Computed values

r2SCAN with HSE06 band edges run on film of Y on HfO2 (remark: a learned potential made the glass; doubtful) finished: φBp = 4.562 eV
r2SCAN with hybrid band edges run on Hf0.6La0.4O1.31N0.33/GaN interface (remark: a learned potential made the glass) finished: valence band discontinuity (barrier for holes) = -0.199 eV